r2SCAN+rVV10 predicts that one Pb atom on a free-standing pristine HfSe2 monolayer with the octahedral 1T structure (at the first-order saddle point of the penetration path) has a sheet deformation energy of 4.22 eV.
r2SCAN+rVV10 predicts that Cu adatom on free-standing 1H-WSe2 monolayer with a WSe_3 vacancy cut from the upper face, one W removed with three of its Se neighbours (at the first-order saddle point of the penetration path) has a sheet deformation energy of 0.73 eV.
r2SCAN+rVV10 gives isolated scandium atom on a free-standing hexagonal BN monolayer with a single nitrogen vacancy (at the first-order saddle point of the penetration path) a sheet deformation energy of 6.60 eV.
rev-vdW-DF2 gives lone gold adatom on suspended monolayer 1H-TaS2 with a tantalum monovacancy (at the first-order saddle point of the penetration path) a sheet deformation energy of 0.61 eV.
r2SCAN+rVV10 gives one Ti atom on a free-standing 1H-WSe2 monolayer with an Se tetravacancy, two adjacent sites vacant in both the top and bottom faces (at the first-order saddle point of the penetration path) a sheet deformation energy of 2.88 eV.
r2SCAN+rVV10 predicts that single Al atom on freestanding 1H-WSe2 monolayer with two adjacent Se vacancies in the top Se layer (at the first-order saddle point of the penetration path) has a sheet deformation energy of 3.66 eV.
r2SCAN+rVV10 gives single Bi atom on suspended h-BN monolayer with a tetravacancy centred on one N whose 6 edge atoms are each terminated by one H (at the first-order saddle point of the penetration path) a sheet deformation energy of 1.45 eV.
r2SCAN+rVV10 predicts that one Mn atom on free-standing pristine monolayer 1T-SnS2 (at the transition state for passing through) has a sheet deformation energy of 3.30 eV.
r2SCAN+rVV10 gives single Pb adatom on a free-standing pristine GaSe monolayer (at the first-order saddle point of the penetration path) (remark: the top is a crossing of two electronic states) a sheet deformation energy of 4.82 eV.
r2SCAN+rVV10 predicts that isolated Nb atom on defective free-standing ML 1H-WS2 (one V_S, upper S sublayer) (at the first-order saddle point of the penetration path) has a sheet deformation energy of 8.12 eV.
r2SCAN+rVV10 predicts that isolated Cr atom on defective free-standing ML 1H-WS2 (one V_S, upper S sublayer) (at the first-order saddle point of the penetration path) has a sheet deformation energy of 5.13 eV.
r2SCAN+rVV10 predicts that a single Ni adatom on free-standing pristine monolayer 1H-MoS2 under 2% biaxial tensile strain (at the first-order saddle point of the penetration path) has a sheet deformation energy of 2.77 eV.
rev-vdW-DF2 gives one Sc atom on free-standing monolayer 1H-NbS2 with two S vacancies, one in each face and as close as they can be (at the transition state for passing through) a sheet deformation energy of 3.90 eV.
r2SCAN+rVV10 predicts that single Au adatom on a free-standing pristine GaS monolayer (at the first-order saddle point of the penetration path) has a sheet deformation energy of 3.67 eV.
r2SCAN+rVV10 gives one Ca atom on free-standing monolayer h-BN with a divacancy (at the transition state for passing through) a sheet deformation energy of 2.01 eV.
r2SCAN+rVV10 predicts that one Ta atom on free-standing monolayer 1H-WSe2 with a vacancy of one W and three of its Se neighbours (cut from the upper face) (at the transition state for passing through) has a sheet deformation energy of 1.13 eV.
r2SCAN+rVV10 gives single Pt atom on freestanding 1H-MoS2 monolayer with two adjacent S vacancies in the top S layer (at the first-order saddle point of the penetration path) a sheet deformation energy of 4.85 eV.
r2SCAN+rVV10 predicts that isolated hafnium atom on a free-standing hexagonal BN monolayer with a single boron vacancy (at the first-order saddle point of the penetration path) has a sheet deformation energy of 1.88 eV.
r2SCAN+rVV10 gives one F atom on free-standing monolayer 1H-MoS2 with O in place of one S of the upper face (at the maximum of the minimum-energy path through the sheet) a deformation energy E_def of the sheet of 1.98 eV and a net spin magnetic moment μ_s of 1 μ_B.
r2SCAN+rVV10 predicts that single Sn atom on S-deficient freestanding monolayer 1T-TiS2, with a closest pair of S atoms removed from the top and bottom surfaces (at the first-order saddle point of the penetration path) has a sheet deformation energy of 1.98 eV.
r2SCAN+rVV10 predicts that isolated cesium atom on a free-standing hexagonal BN monolayer with a single nitrogen vacancy (at the first-order saddle point of the penetration path) has a sheet deformation energy of 9.75 eV.
rev-vdW-DF2 gives single Cs atom on freestanding pristine monolayer 1H-NbS2 (at the first-order saddle point of the penetration path) a sheet deformation energy of 6.58 eV.
r2SCAN+rVV10 predicts that one Ne atom on free-standing monolayer h-BN with a single N vacancy (the relaxed defect's two sides differ, and one is called the upper, at the transition state for passing through) has a deformation energy E_def of the sheet of 2.52 eV and a net spin magnetic moment μ_s of 1 μ_B.
r2SCAN+rVV10 predicts that single Mg atom on suspended single-layer GaSe with one V_Se in the top face (at the first-order saddle point of the penetration path) has a sheet deformation energy of 2.38 eV.
r2SCAN+rVV10 predicts that isolated Hf atom on defective free-standing ML 1H-WSe2 (one V_Se, upper Se sublayer) (at the first-order saddle point of the penetration path) has a sheet deformation energy of 1.82 eV.
r2SCAN+rVV10 gives Ru adatom on free-standing single-layer 1T-PtSe2 with a V_Pt monovacancy (at the first-order saddle point of the penetration path) a sheet deformation energy of 1.55 eV.
r2SCAN+rVV10 gives one Rh atom adsorbed on 6% biaxially tensile-strained free-standing pristine monolayer h-BN (at the first-order saddle point of the penetration path) a sheet deformation energy of 7.52 eV.
rev-vdW-DF2 gives single In atom on freestanding pristine monolayer 1H-TaS2 (at the first-order saddle point of the penetration path) a sheet deformation energy of 5.85 eV.
r2SCAN+rVV10 gives one Ni atom adsorbed on 2% biaxially tensile-strained free-standing pristine monolayer h-BN (at the first-order saddle point of the penetration path) a sheet deformation energy of 8.33 eV.
r2SCAN+rVV10 gives one Sn atom on free-standing monolayer 1T-ZrS2 with one S vacancy in the upper face (at the transition state for passing through) a sheet deformation energy of 3.50 eV.
r2SCAN+rVV10 gives Al adatom on free-standing 1H-WS2 monolayer with a WS_3 vacancy cut from the upper face, one W removed with three of its S neighbours (at the first-order saddle point of the penetration path) a sheet deformation energy of 0.55 eV.
r2SCAN+rVV10 gives one Al atom on free-standing pristine monolayer 1H-MoTe2 (at the transition state for passing through) a sheet deformation energy of 2.97 eV.